Simulation summary

Ta2WMoN4 in Cm, (010) surface, 7.6 Å film by BLYP => vacuum work function 3.4 eV
LiCuZr4S8 in I-4m2, neutral Cu-on-S antisite (next to 1 Li and 3 Zr), 28-atom cell by r2SCAN meta-GGA => electronic DOS in a window of about ±0.4 eV centered on the Fermi energy 0.418 states/eV per atom
Cu2Ag in P-3m1, no. 164, (10-10) surface, d_slab = 11.7 Å by PBEsol+D3(BJ) (remark: doubtful: it includes the strain energy of another functional's geometry) => E_surf 2.1 J m⁻²
Cd2AsI in P3m1, no. 156, sheet, 3 monolayers by r2SCAN+D3(BJ) (remark: doubtful) => vacuum work function 3.8 eV
RbBr in Pm-3m, no. 221, (110) surface, d_slab = 11.2 Å by DFT-LDA => electron affinity 1.7 eV
GaIn2As3 in Imm2, no. 44 by DFT (PBE) => calculated energy band gap 0.0 eV
InCu2ScO4 in C2/m, no. 12, (010) surface, d_slab = 8.1 Å by DFT-LDA => E_surf 1.2 J m⁻²
Si3C in Fmm2, no. 42 by PET-OMat-S (machine-learned potential) => highest zone-center phonon frequency of the computed cell 691.0 cm⁻¹, mixing enthalpy (reference states: Si and C, both in space group I4/mmm) 120.6 meV/atom